Task: estimate the PBEsol result for cubic ordered VCoSi0.75Ge0.25 (space group P-43m).
Answer: average electron effective mass 0.35 mₑ

Task: estimate the LDA result for trigonal Pb6STe5 (space group P-3m1) (remark: doubtful).
Answer: average electron effective mass 0.13 mₑ

Task: estimate the HSE12s+SOC result for monoclinic potassium gold chloride K5AuCl4 (space group C2/m).
Answer: average electron effective mass 0.85 mₑ

Task: estimate the GAM result for monoclinic HfTiSnSe2S4 (space group Cm) (remark: doubtful).
Answer: average electron effective mass 0.94 mₑ

Task: estimate the HSEsol result for rhombohedral H3OBr (space group R3m).
Answer: average electron effective mass 0.37 mₑ

Q: What does r2SCAN give for trigonal ordered Bi3CuSi0.5Ge0.5Se7 (space group P3)?
A: The average electron effective mass is 0.40 mₑ.

Task: estimate the TM result for K2CuBrCl6 (space group I4/mmm).
Answer: average electron effective mass 0.25 mₑ

Task: estimate the rev-vdW-DF2 result for monoclinic indium gallium aluminum nitride In3GaAl2N6 (space group C2).
Answer: average electron effective mass 0.14 mₑ

Q: What does PBEsol give for orthorhombic ordered Na2.5Li0.5BiO4 (space group Cmmm) (remark: doubtful: it relaxed to a cell whose proportions differ from the given one's by over 8%)?
A: The average electron effective mass is 0.49 mₑ.

Task: estimate the PBEsol result for orthorhombic PbSbO2I (space group Cmcm) (remark: doubtful: two programs disagree under PBEsol).
Answer: average electron effective mass 0.41 mₑ

Task: estimate the LDA result for orthorhombic zinc tin trioxide (space group Pnc2).
Answer: average electron effective mass 0.18 mₑ

Task: estimate the HSE06 result for monoclinic calcium mercury phosphide Ca3Hg2P4 (space group C2/m) (remark: doubtful: the gap is so narrow that the bands may be inverted).
Answer: average electron effective mass 0.19 mₑ

Q: What does AM05 give for Sr2Cu2OSeF2 (space group P4mm)?
A: The average electron effective mass is 0.26 mₑ.

Task: estimate the PBEsol result for tetragonal LiIn5S4Se4 (space group P-42m).
Answer: average electron effective mass 0.14 mₑ

Task: estimate the PBEsol result for orthorhombic Ga2BAs2Sb (space group Imm2).
Answer: average electron effective mass 0.16 mₑ

Task: estimate the r2SCAN+D3(BJ) result for a two-dimensional structure of rhombohedral ScSiSe3 (space group R-3) (1-layer).
Answer: average electron effective mass 0.61 mₑ

Task: estimate the r2SCAN result for Cs2NiH4 (space group I4/mmm).
Answer: average electron effective mass 0.56 mₑ

Task: estimate the LDA result for orthorhombic strontium tin oxide SrSnO2 (space group Pmmn) (remark: doubtful).
Answer: average electron effective mass 0.77 mₑ

Q: What does r2SCAN give for trigonal calcium palladium platinum oxide Ca2PdPtO6 (space group P312) (remark: doubtful)?
A: The average electron effective mass is 1.67 mₑ.

Q: What does PBEsol give for orthorhombic francium selenide Fr2Se3 (space group Cmc2_1)?
A: The average electron effective mass is 0.47 mₑ.

Q: What does optB88-vdW give for tetragonal CaMgAgGaSe4 (space group I-4)?
A: The average electron effective mass is 0.17 mₑ.

Q: What does r2SCAN give for triclinic MgCd3AsSe2I (space group P1)?
A: The average electron effective mass is 0.13 mₑ.

Task: estimate the HSE06+D3 result for Ba2SI2 (space group C2/m) (remark: doubtful).
Answer: average electron effective mass 0.82 mₑ

Task: estimate the r2SCAN result for Ge4Se7O (space group P1).
Answer: average electron effective mass 0.70 mₑ